Calculated properties

| compound | symmetry | theory | result |
|---|---|---|---|
| Al3CrO6 | R32 | r²SCAN+U | formation enthalpy -3.13 eV/atom |
| Fe2CoPt | P4/mmm | r²SCAN | formation enthalpy -0.20 eV/atom |
| NaFeAs2O7 | P21 | r²SCAN+U | magnetization M 0.00 Bohr magnetons per atom |
| FrTi2F6 | C2/c | r²SCAN+U | atomic volume 17.1 Å³/atom |